Computed values

We ran HSE06 on r2SCAN geometries on a Ga atom (bonded to 4 O; to 5 O without the defect; 3.66 Å from the defect) at an O vacancy holding one H (charge +1; as H on metal; the missing O was bonded to 2 Ga and 1 Zn; nearest metals Ga at 1.8 Å, Zn at 2.0 Å, Ga at 2.8 Å, Zn at 3.2 Å and In at 3.3 Å) in InGaZnO4 (amorphous) (remark: such values missed their lab check; a learned potential made the glass) and found that its quadrupole interaction constant C_Q of the ⁷¹Ga nucleus is 23.1 MHz.